With hybrid DFT (HSE06), we obtain for Cd3Zn3Se3Te2S (space group Cm) (remark: doubtful: it includes the strain energy of another functional's geometry) a mixing energy relative to CdZnSeTe and CdZnSeS in the R3m structure of -2.331 meV per atom.